| formula | space group | case | functional | calculated band gap [eV] | experiment |
|---|---|---|---|---|---|
| Cu2GaBS4 | I-4, No. 82 | - | r2SCAN+D4 | 2.2 | - |
| Sc6In3PN2 | C2/m, No. 12 | - | optB86b-vdW | 0.0 | - |
| hafnium indium tin nitride (Hf4InSnN2) | P-6m2, No. 187 | - | GGA-PBEsol | 0.0 | - |
| zinc indium gallium oxide (Zn4InGaO7) | P63/mmc, No. 194 | (0001) biaxial strain, ε = +2.4% | DD-r2SCANH | 3.6 | Zn4InGaO7 (amorphous): optical gap = 2.85 eV (298 K, nominal target composition, film Zn content differs, Tauc plot) |
| TaNb3CN | Imm2 | - | HSEsol+SOC | 0.0 | - |
| ordered CdS0.25Se0.25Te0.5 | P-42m, No. 111 | - | GW (G₀W₀@HSE06) | 1.5 | - |
| Sr2CAs2ClBr | Cm, No. 8 | ε_[010] = -0.5%, uniaxial | HSE | 1.8 | - |
| sodium iridium sulfide (NaIrS2) | R-3m, No. 166 | - | HSE | 2.2 | - |
| Sr-Ca-Ni-Ga compound SrCaNiGa | R3m, No. 160 | - | HISS+SOC | 0.0 | - |
| sodium lanthanum tin oxide (NaLaSn2O6) | R3, No. 146 | - | DD-r2SCANH | 5.0 | - |
| ordered Sr3Si0.5Ge0.5O | Imm2, No. 44 | pressurized to 0.5 GPa | HSE | 0.6 | - |
| francium palladium platinum oxide (Fr2PdPtO4) | Amm2, No. 38 | - | GGA-PBEsol | 0.0 | - |
| Mg-La-Cu-Ga compound MgLaCuGa2 | I-4m2, No. 119 | - | LAK | 0.0 | - |
| LaHgPO | P4/nmm, No. 129 | - | DD-RSH-CAM | 1.2 | - |
| Cd2SiS4 | I-42m, No. 121 | keeping the Hg2SiS4 lattice | DD-r2SCANH | 4.0 | - |
| Cu2VTeS3 | Cm, No. 8 | - | LDA | 0.0 | - |